DFT results

| crystal | symmetry | case | functional | remark | surface energy [J/m²] |
|---|---|---|---|---|---|
| CuPt-ordered InGaSb2 | R3m | (11-20) surface, 9.1 Å film | PBE+D3 | doubtful: it includes the strain energy of another functional's geometry | 0.5 |